Computed values

| compound | symmetry | system | lab value | method | remark | result |
|---|---|---|---|---|---|---|
| MgInAlAs2Te | #186 | - | - | r2SCAN+rVV10 | - | V/N 27.6 A^3/atom |
| MgCoO3 | #2 | - | - | r2SCAN+U | - | largest site-resolved magnetic moment 0.93 μ_B; μ0M 0.00 T; energy of the lowest non-ferromagnetic order relative to the ferromagnetic state -8 meV per magnetic atom |
| Zn3BeTe4 | #31 | - | - | DD-r2SCANH with spin-orbit coupling | - | smallest vertical gap relative to the band gap Eg, both from DD-r2SCANH 0.00 eV |
| Li2BaSiS4 | I-42m | - | - | r2SCAN0 | - | calculated min. direct gap 4.65 eV; crystallographic density Dx 2.92 g/cm3; formation energy ΔEcp relative to the most competing phases -10 meV/atom |
| BaLu4Sn4Se | #59 | (001) slab | - | r2SCAN+rVV10 | - | WF 1.64 eV |
| cristobalite-type boron orthophosphate | - | - | - | HSE06 | - | net spin moment 0.00 μB per atom |
| W4BeB4 | #63 | (111) slab | - | PBEsol | - | surface energy σ 2.70 J/m2 |
| Ga2Al2GeSb2Te | P222 | - | - | r²SCAN | - | bulk modulus B 54 GPa |
| LiTiPd2 | #225 | (331) slab | - | r²SCAN | - | surface energy σ 1.46 J/m2 |
| ScMg2Rh2 | #139 | (001) slab | - | r²SCAN | - | surface energy σ 0.59 J/m2 |
| ZnHfN2 | #156 | - | - | r2SCAN+rVV10 | - | V/N 11.9 A^3/atom |
| Ni12Zn3GaN3 | #166 | (02-21) slab | - | BEEF-vdW, on RPBE's structures | - | adsorption energy ΔE_N calculated with the BEEF-vdW functional -0.66 eV; adsorption energy ΔE_O calculated with the BEEF-vdW functional 0.07 eV; ΔE_N* − ΔE_O* from BEEF-vdW -0.72 eV |
| Pt6PbSn | Fm-3m | - | - | r²SCAN | - | net spin moment 0.00 μB per atom |
| Ba3ThS7 | #44 | - | - | HSE06 | - | calculated min. direct gap 2.92 eV; bandgap calculated with spin–orbit coupling (SOC) 2.88 eV |
| ThCo3Si2 | #191 | - | - | r²SCAN | the magnetic order is undecided | largest site-resolved magnetic moment 0.39 μ_B; μ0M 0.00 T; abs((N_↑ − N_↓)/(N_↑ + N_↓)) at EF 0.00 %; energy of the lowest non-ferromagnetic order relative to the ferromagnetic state -2 meV per magnetic atom |
| W4Te11SeO48 | P-1 | - | - | r2SCANh | - | bandgap calculated with spin–orbit coupling (SOC) 3.12 eV; crystallographic density Dx 6.73 g/cm3; formation energy ΔEcp relative to the most competing phases 42 meV/atom |
| dicalcium stannate | #55 | - | band gap = 5.05 eV | HSE06 | - | calculated bandgap 4.50 eV |
| PdAg7 | Fm-3m | - | - | r²SCAN | - | crystallographic density Dx 10.57 g/cm3; formation energy ΔEcp relative to the most competing phases 0 meV/atom; cohesive energy of the solid 3.06 eV atom⁻¹; total density of states (TDOS) at EF 0.22 per eV per atom |
| Pd4V3Mo4N5 | #187 | (0001) slab | - | r²SCAN | - | surface energy σ 1.56 J/m2 |
| Ca2SnS4 | #65 | - | - | r2SCAN+rVV10 | - | net spin moment 0.00 μB per atom |
| corundum-type dicobalt trioxide | - | ion: Cu, by: interstitial, directions: 1 | - | a search for hops corrected in HSE06 (with a learned potential, which alone relaxed some or all structures) | - | HSE06 diffusion barrier for interstitial copper along the most favourable path 3.48 eV |
| ScAg3In2 | #189 | (11-21) slab | - | r²SCAN | - | surface energy σ 0.67 J/m2 |
| BaBi2O4 | #12 | - | - | r2SCAN+rVV10 | - | net spin moment 0.00 μB per atom |
| Y3Cu5 | #62 | - | - | r²SCAN | - | bulk modulus B 85 GPa |
| Ba3Sc2Te2O12 | P42/mcm | - | - | HSE06 | - | calculated min. direct gap 4.59 eV |
| La7YGa8O24 | #155 | - | - | HSE06 | - | crystallographic density Dx 7.14 g/cm3; formation energy ΔEcp relative to the most competing phases 37 meV/atom |
| SiS2 | I-42d | B on Si's site | - | the study of a defect (r2SCAN, against HSE06's band edges, with one trapped carrier's self-interaction removed) | - | dopant formation energy ΔEf at EF = E_VBM + Eg/2 0.59 eV |
| HfRuIrIn | #186 | - | - | r²SCAN | - | V/N 18.1 A^3/atom |
| Ba5W4O15 | #166 | - | - | r2SCAN+rVV10 | - | crystallographic density Dx 8.06 g/cm3; formation energy ΔEcp relative to the most competing phases 91 meV/atom; cohesive energy of the solid 6.45 eV atom⁻¹; total density of states (TDOS) at EF 0.17 per eV per atom |
| InAlO3 | #62 | - | - | G0W0 with spin-orbit coupling | - | calculated bandgap 4.75 eV |
| SmMnSi2 | #63 | (131) slab | - | r²SCAN | - | surface energy σ 1.26 J/m2 |
| KTmZrSe4 | #13 | gap: HSE06, wavelength: 589, thickness: 500 | - | r2SCAN+rVV10 | 4f levels left out | calculated Kane energy EP of the lowest direct interband transition 0.00 eV |